| Formula | Space group | Case | Method | Remark | Average electron effective mass [m₀] | measured |
|---|---|---|---|---|---|---|
| monoclinic GeSiS₂Se₂ | No. 5 | ordered, space group C2, 50% unlike pairs | rSCAN | - | 0.51 | - |
| cubic titanium dioxide | No. 225 | - | GGA-PBE | - | 0.74 | TiO2 (anatase, I41/amd): electron mass 1 m_e (single crystal) |
| orthorhombic zinc germanium phosphide | No. 33 | - | PBE+D3 | - | 0.35 | - |
| 2H-tin disulfide | - | +0.8% (0001) biaxial strain | PBEsol+D3 | - | 0.35 | - |
| orthorhombic BaSrHfZrO₆ | No. 47 | uniaxially strained by +0.5% along [001] | GGA-PBEsol | - | 0.48 | - |
| trigonal SnSiC₂ | No. 156 | in the PbSiC₂ lattice | GGA-PBE | - | 0.33 | - |
| rhombohedral zinc metasilicate | No. 155 | +3.6% [0001] uniaxial strain, lateral dimensions fixed | LDA | - | 0.32 | - |
| orthorhombic lead zirconium titanium oxide Pb₃ZrTi₂O₉ | No. 25 | +2% (001) biaxial strain, out-of-plane dimension fixed | r²SCAN | doubtful | 1.30 | - |
| mullite-type Bi₂Al₄O₉ | - | -2% (001) biaxial strain | GGA-PBE | - | 0.57 | - |
| tetragonal hafnium zirconium oxide Hf₂Zr₃O₁₀ | No. 139 | +3% (001) biaxial strain | GGA-PBE | - | 0.87 | - |
| rhombohedral yttrium orthoaluminate | No. 155 | uniaxially strained by -3% along [0001] | LDA | - | 0.49 | - |
| monoclinic hafnium titanium oxide HfTi₃O₈ | No. 12 | - | r²SCAN | doubtful | 0.99 | - |
| In2GaAlO6 | P-6m2 | -2.25% biaxial strain in the (0001) plane | GGA-PBE | - | 0.23 | - |
| GaAl7As4Sb4 | Cm | -1.5% biaxial strain in the (100) plane | optB88-vdW | - | 0.14 | - |
| rhombohedral silver sodium oxide AgNa₃O₂ | No. 166 | - | GGA-PBEsol | - | 0.77 | - |
| monoclinic CuSbCl₄ | No. 12 | - | PBE+D3(BJ) | - | 0.70 | - |